Calculated properties

Crystal; Case; Theory; Remark; Result
underdense amorphous InGaZnO₄ of density 4.75 g/cm³; "Ga atom (bonded to 4 O; 3.39 Å from the defect) at an O vacancy (charge +2; the missing O was bonded to 2 In and 1 Ga; nearest metals In at 1.9 Å, In at 2.5 Å, Ga at 2.7 Å, Ga at 3.4 Å and In at 3.8 Å)"; LAK on r2SCAN geometries; "such values missed their lab check; a learned potential made the glass"; C_Q(⁷¹Ga) -16.5 MHz
Ga₂O₃ in the amorphous state; "Ga atom (neighbours O at 1.86, 1.88, 2.04 and 2.16 Å; H at 1.64 Å; nearest metal Ga at 3.08 Å; 1.64 Å from the defect) at an O vacancy holding two H (charge +2; as one H on metal and a hydroxyl; the missing O was bonded to 3 Ga; nearest metals Ga at 1.8 Å, Ga at 1.8 Å, Ga at 2.6 Å, Ga at 3.1 Å and Ga at 3.5 Å)"; r²SCAN; "such values missed their lab check; a learned potential made the glass"; "C_Q(⁷¹Ga) 14.5 MHz; asymmetry η_Q of the quadrupole coupling tensor 0.84"